Calculated properties

compound  system  theory  remark  result
amorphous In-Ga-Zn-O (In:Ga:Zn = 3:1:2)  O atom (bonded to 2 In and 2 Zn; 2.73 Å from the defect) at an O vacancy holding one H (charge +1; as H on metal; the missing O was bonded to 4 In; nearest metals In at 2.0 Å, In at 2.3 Å, In at 2.4 Å, In at 2.4 Å and In at 3.4 Å)  r2SCAN meta-GGA  such values missed their lab check; a learned potential made the glass; the structure isn't a minimum in HSE06; includes a lasting rearrangement of the glass  ¹⁷O quadrupolar coupling constant C_Q -1.60 MHz; EFG tensor asymmetry 0.63
glassy InGaZnO₄  O atom (bonded to 2 In and 1 Ga; 3.38 Å from the defect) at an O vacancy (charge 0; the missing O was bonded to 1 In, 1 Ga and 1 Zn; nearest metals In at 1.6 Å, Ga at 1.7 Å, Zn at 2.2 Å, Zn at 3.0 Å and Ga at 3.6 Å)  HSE06 on r2SCAN geometries  such values missed their lab check; a learned potential made the glass  ¹⁷O quadrupolar coupling constant C_Q 6.28 MHz